With ωB97M-V//ωB97X-D3(BJ), we obtain for gaseous BMe3(OH2) (name: aquatrimethylboron) a cation energy change on optimisation from the neutral molecule's geometry of -1.40 eV.

With r2SCAN on HSE06 geometries, we obtain for the point defect Mo<sub>Hf</sub> in m-HfO<sub>2</sub> (charge 0, spin 1, about C1 symmetry, nucleus: O with 1 Mo at 2.13 Å and 3 Hf at 2.14 to 2.25 Å, 2.13 Å from the atom with the most spin) (remark: in a test radical the isotropic part was over 25% off the all-electron value) an isotropic hyperfine parameter a for ¹⁷O of -2.75 MHz and an axial component of the ¹⁷O hyperfine tensor, (A∥ − A<sub>iso</sub>)/2 of -2.39 MHz.

Calculations on a Ga dangling bond (backed by three As) near the interface of HfO2 on GaAs(110) (1.0 Å into the GaAs from interface 1, the upper (110) face of GaAs against HfO2, total charge 0, reaction: Ga• + H2 → Ga-H + H) with r2SCAN + harmonic transition-state theory (remark: one path at one site in one model; the H2 is bound to the site; the released atom ends up bonded, not free; the products have a lower arrangement; only H's modes are counted; no tunnelling; not checked against measurements) yield a reverse H/D kinetic isotope effect at 125 °C of 2.1 and a reverse H/D kinetic isotope effect at 400 °C of 1.7.

With LAK + Landauer transport, we obtain for the asymmetric 35.4° grain boundary (1 -4 1)/(-11 -4 5) (Σ27) in CsCl-type NiAl (remark: the same calculation in r2SCAN missed its lab check on pure metals' clean boundaries) a specific resistance of 0.742 fΩ m², a 1 − T̄ for electrons incident from the (1 -4 1) grain (T̄ = mean transmission probability) of 42.2 %, a 1 − T̄ for electrons incident from the (-11 -4 5) grain (T̄ = mean transmission probability) of 43.7 % and a Landauer conductance per unit area of 0.5789 ×10¹⁵ S/m².

With PBEsol ΔSCF on r2SCAN+rVV10 geometries, we obtain for a Si atom (in C3H9Si; bonded to 3 C, and to O of the surface) of the adsorbed product of the step SiMe3(NMe2) → SiMe3* + NMe2* on bare rutile-phase TiO<sub>2</sub> (110) substrate (0.87 nm⁻² coverage) (remark: its lab check passed, but had no case like this; the product may have lower forms) a Si 2p3/2 core-electron binding energy (CEBE) from the adsorbate-free substrate's vacuum level on a scale anchored to one measured line of 106.28 eV.

With r2SCAN+rVV10//rev-vdW-DF2, we obtain for the elementary step SiHI* → SiI* + H* on the Si-terminated (210) surface of TiSi (cell with b < c < a) (remark: not checked against measurements) a reaction energy for separately adsorbed reactants and products of 0.30 eV.

With r2SCAN+rVV10, we obtain for Zn/Mo co-substituted wurtzite GaN with cation-site fractions of 6.25% Zn and 2.08% Mo (cell and ions relaxed to zero stress, single Ga<sub>44</sub>Zn<sub>3</sub>MoN<sub>48</sub> SQS cell) (remark: this method missed its lab check) an ε∞ (E ⊥ c) of 5.70 and an ε<sub>∞</sub> parallel to c of 5.95.

With r2SCAN with HSE06 band edges, we obtain for the point defect Ti<sub>i</sub> in monoclinic ScAl<sub>7</sub>N<sub>8</sub> (scandium aluminum nitride) [No. 8] (ordered phase of the alloy) (remark: a lower state may be missing; a further charge may be stable) a highest thermodynamically stable charge state of 4 e.

Calculations on a free-standing (100) slab, 1.07 nm thick, of cubic Cu [No. 225] (6-atomic-layer slab, ordered O adsorption on the top side at a coverage of 7.8 × 10¹⁴ atoms/cm²) with PBEsol on rescaled r2SCAN geometries yield a DOS at E<sub>F</sub> per conductor atom of 0.318 states/(eV atom).

With CCSD(T)//ωB97X-D3(BJ), we obtain for the gas-phase dissociative electron attachment e⁻ + PHMe → PMe + H⁻ (remark: not checked against measurements) a thermochemical threshold E<sub>th</sub>(0 K) of 2.44 eV.

Calculations on butylsilane adsorbed on amorphous Si<sub>3</sub>N<sub>4</sub>, surface groups: 4.3 NH<sub>2</sub>/nm² + 4.3 NH/nm² (A = 1.16 nm² per cell) with r2SCAN+rVV10 (remark: one patch of a glass that a learned potential made; the slab has a lower form) yield a supercell dipole moment change due to adsorption, positive when the positive end points to the vacuum of -0.09 e Å, a ZPE correction to the adsorption energy of 0.03 eV and an entropy change on adsorption (harmonic approximation, 250 °C, 1 bar) of -176 J/(mol K).

Calculations on the Al<sub>Ga</sub>–v<sub>O</sub> complex in monoclinic InGaZnO<sub>4</sub> (indium gallium zinc oxide) [No. 10] (no cation disorder, O site with first shell of 1 Ga + 3 In at mean distance 2.15 Å, net spin moment 0 μB in charge state +2 and 1 μB in charge state +1) with DFT (r2SCAN) (remark: one charge is never the lowest (negative U); the pair isn't bound at some charges; one charge would lose its carrier to a band; such values missed their lab check) yield a relaxation energy in charge state +2, from the equilibrium geometry of charge state +1 of 0.82 eV, an electron–phonon coupling strength (Huang–Rhys factor) in charge state +2, from the geometry of charge state +1 of 31, an effective phonon frequency ħΩ for charge state +2 in the +2/+1 configuration coordinate diagram of 20 meV, an effective phonon frequency ħΩ for charge state +1 in the +2/+1 configuration coordinate diagram of 17 meV and an emission linewidth at 0 K for hole capture by the +1 charge state of 0.42 eV.

With DFT-PBEsol, we obtain for a single Ru adatom on Sb-substituted Ta(110) (Sb in 1/4 of the top layer) (remark: the same calculation in r2SCAN+rVV10 missed its lab check on metal adatoms; probably depends on the cell's size; the added element's arrangement is assumed) an adsorption energy relative to the free atom (negative = bound) of -7.161 eV.

Calculations on a Ga atom (bonded to 4 O; 3.22 Å from the defect) at an O vacancy holding one H (charge -1; as H on metal; the missing O was bonded to 1 In and 2 Ga; nearest metals Ga at 1.7 Å, In at 1.8 Å, Ga at 2.3 Å, Ga at 3.2 Å and Ga at 3.3 Å) in amorphous In-Ga-Zn-O (In:Ga:Zn = 1:4:1) with DFT (r2SCAN) (remark: not checked against measurements; a learned potential made the glass; metals trap two of the electrons, and in HSE06 such forms are almost never as stable as charge +1; without the cell's charged background, about 0.2 eV higher per unit of positive charge; with the core hole its sign may differ) yield a Ga 1s BE shift (initial state only) vs. mean Ga BE of the defect-free film of 0.12 eV and an initial-state contribution to the Ga 1s binding energy shift, referenced to the same atom with no defect present of 0.13 eV.

Calculations on AuCu3-type Sn<sub>3</sub>Y with TASK (remark: not checked against measurements) yield a ρ₀λ product (constant mean free path approximation) of 9.04 ×10⁻¹⁶ Ω m².

With DFT (r2SCAN), we obtain for an O atom (bonded to 2 In and 2 Zn; 3.12 Å from the defect) at an O vacancy holding one H (charge -1; as H on metal; the missing O was bonded to 1 In and 3 Zn; nearest metals Zn at 1.5 Å, Zn at 1.8 Å, In at 2.0 Å, Zn at 2.5 Å and Zn at 3.1 Å) in indium zinc oxide (amorphous, 1 In per 3 Zn) (remark: such values missed their lab check; a learned potential made the glass; it may ionize in a larger cell; metals trap two of the electrons, and in HSE06 such forms are almost never as stable as charge +1) a C_Q(¹⁷O) of 1.84 MHz and a η (EFG) of 0.86.